With GFN1-xTB (tight binding), we obtain for 4H-Ge (P63/mmc) (-4.5% biaxial strain in the (0001) plane) an energy relative to the unstrained cell of 48.02 meV/atom and a mean in-plane stress, positive in tension of -7.423 GPa. With DFT-PBE, we obtain for NiO2 (Fd-3m) (-3% biaxial strain in the (001) plane, other dimensions held) an energy relative to the unstrained cell of 15.19 meV/atom and a mean in-plane stress, positive in tension of -7.577 GPa. With DFT-PBEsol, we obtain for wurtzite GaN (P6$_3$mc) (biaxially strained by +4.5% in the (0001) plane, cell otherwise fixed) an energy relative to the unstrained cell of 57.50 meV/atom. Calculations on wurtzite MgO (P6$_3$mc) (under uniaxial strain of +0.8% in the [11$\bar{2}$0] direction) with DFT (LDA) yield an energy relative to the unstrained cell of 0.287 meV/atom and a uniaxial stress, positive in tension of 0.959 GPa. Calculations on RbBiO$_3$ (Pm$\bar{3}$m) (ε = -2.4% along [110], all other strain components zero) with DFT-PBE yield an energy relative to the unstrained cell of 4.776 meV/atom and a uniaxial stress, positive in tension of -4.013 GPa. Calculations on zinc-blende HgTe (under uniaxial strain of -1.6% in the [110] direction) with DFT-PBE yield an energy relative to the unstrained cell of 1.025 meV/atom and a uniaxial stress, positive in tension of -0.571 GPa. With PET-OMat-S+D3(BJ) (machine-learned potential), we obtain for Sb$_2$Se$_3$ (Pnma) (biaxially strained by +2.25% in the (100) plane, cell otherwise fixed) an energy relative to the unstrained cell of 7.250 meV/atom and a mean in-plane stress, positive in tension of 1.811 GPa. Calculations on TaNbP2 (Imm2) (-0.8% biaxial strain in the (001) plane) with DFT-PBEsol yield an energy relative to the unstrained cell of 2.715 meV/atom and a mean in-plane stress, positive in tension of -3.366 GPa. With DFT-PBE, we obtain for Ruddlesden–Popper Li$_2$SrNb$_2$O$_7$ (Cmcm) (-1.5% equibiaxial strain in (001)) an energy relative to the unstrained cell of 3.788 meV/atom and a mean in-plane stress, positive in tension of -3.266 GPa. Calculations on W$_3$MoSi$_8$ (Cmmm) (biaxially strained by +1% in the (100) plane, cell otherwise fixed) with DFT-r2SCAN yield an energy relative to the unstrained cell of 4.989 meV/atom and a mean in-plane stress, positive in tension of 5.907 GPa. With SevenNet-l3i5 (machine-learned potential), we obtain for TaWMo$_2$ (P2/m) (-2% equibiaxial strain in (001)) an energy relative to the unstrained cell of 13.25 meV/atom and a mean in-plane stress, positive in tension of -6.515 GPa. With PET-OMat-S (machine-learned potential), we obtain for CrMoN$_2$ (P3m1) (under uniaxial strain of -2% in the [1$\bar{1}$00] direction) an energy relative to the unstrained cell of 3.559 meV/atom and a uniaxial stress, positive in tension of -8.129 GPa.